First-principles data

Task: estimate the r2SCAN result for Rb₂GeBr₃Cl₂I (P1, triclinic).
Answer: spectral reflectance at 589 nm 11.78 %, n(589 nm) 1.978, imaginary refractive index (589 nm) 0.317, n(193 nm) 2.026 and imaginary refractive index (193 nm) 0.703

Task: estimate the r2SCAN+rVV10 result for TaTi₃Bi₂P₂ (P3m1, trigonal).
Answer: spectral reflectance at 589 nm 48.16 %, n(589 nm) 3.112, imaginary refractive index (589 nm) 2.665, n(193 nm) 1.713 and imaginary refractive index (193 nm) 2.391

Q: What does PBEsol give for Y₂Zn₁₇ (R3̄m, rhombohedral) (+2.4% biaxial strain in the (0001) plane, other dimensions held)?
A: The spectral reflectance at 589 nm is 67.44 %, the n(589 nm) is 4.126, the imaginary refractive index (589 nm) is 4.940, the n(193 nm) is 0.386 and the imaginary refractive index (193 nm) is 2.071.

Task: estimate the PBEsol result for Au₅AgP (P4/mmm, tetragonal) (remark: doubtful: two programs disagree under PBEsol).
Answer: spectral reflectance at 589 nm 66.81 %, imaginary refractive index (589 nm) 3.784 and n(193 nm) 1.239

Task: estimate the PBEsol result for Mn3MoO6 (R-3) (remark: doubtful: two programs disagree under PBEsol).
Answer: spectral reflectance at 589 nm 29.79 %, n(589 nm) 2.029, imaginary refractive index (589 nm) 1.544 and imaginary refractive index (193 nm) 1.119

Task: estimate the PBEsol result for TaCu (Pm3̄m, cubic).
Answer: spectral reflectance at 589 nm 56.45 %, n(589 nm) 2.868, imaginary refractive index (589 nm) 3.373 and n(193 nm) 1.579

Task: estimate the r2SCAN result for Mo5V3 (Cmmm).
Answer: spectral reflectance at 589 nm 60.54 % and n(193 nm) 0.743

Task: estimate the r2SCAN result for PdIn (Pnma).
Answer: spectral reflectance at 589 nm 55.43 %, n(589 nm) 1.856, imaginary refractive index (589 nm) 2.915, n(193 nm) 1.328 and imaginary refractive index (193 nm) 1.854

Task: estimate the LAK result for simple cubic BaBiO₃.
Answer: spectral reflectance at 589 nm 2.957 %, n(589 nm) 1.379, imaginary refractive index (589 nm) 0.157, n(193 nm) 2.330 and imaginary refractive index (193 nm) 0.821

Task: estimate the PBEsol result for ZrRuSi (P6̄2m, hexagonal) (+3.6% shear strain between [1-100] and [0001]).
Answer: spectral reflectance at 589 nm 55.95 %, n(589 nm) 4.176, imaginary refractive index (589 nm) 3.336, n(193 nm) 1.965 and imaginary refractive index (193 nm) 1.852

Q: What does PBEsol give for Ta₂Zn (Fmmm, orthorhombic)?
A: The spectral reflectance at 589 nm is 54.58 %, the n(589 nm) is 3.010, the imaginary refractive index (589 nm) is 3.229, the n(193 nm) is 1.563 and the imaginary refractive index (193 nm) is 2.592.

Q: What does TM give for Ag₃Sn₂Sb (P4/mmm, tetragonal) (remark: doubtful)?
A: The spectral reflectance at 589 nm is 75.10 %, the n(589 nm) is 1.904 and the imaginary refractive index (589 nm) is 4.706.